Computed values

* YbFeGe [C2/m]: DFT (r2SCAN) number of 5d electrons per ytterbium atom in filled states 1.9, ytterbium 5d band centre (filled states only, Fermi level at zero) -3.02 eV, number of 4f electrons per ytterbium atom in filled states 13.7, ytterbium 4f band centre (filled states only, Fermi level at zero) -0.38 eV, number of 3d electrons per iron atom in filled states 6.7, iron 3d band centre (filled states only, Fermi level at zero) -2.78 eV